{"compound": "amorphous Si3N4 surface terminated with 4.3 NH2 and 4.3 NH per nm²", "system": "etch step (*N)3Si(OH) + H2O(g) + H2O(g) → (*N)2Si(OH)2 + *NH + H2O(g) (H2O breaking the Si-N back bond, with a second H2O as the proton's relay), 1.16 nm² slab cell, reaction at the Si with starting bonds of 1.65 Å to O and 1.74, 1.75 and 1.77 Å to N, of which the 1.75 Å one is cleaved", "method": "r2SCAN+rVV10", "remark": "one patch of a glass that a learned potential made; one site of one small amorphous model; the surface is metastable, as it has a lower form", "HOMO level of the slab before the etch step (E_vac = 0) [eV]": -4.68, "E_LUMO − E_vac of the slab before reaction [eV]": -0.86, "change in outward dipole moment per cell from the initial surface to the transition state [e Å]": -0.25, "Hirshfeld atomic charge q(N) of the reacting atom at the TS [e]": -0.27}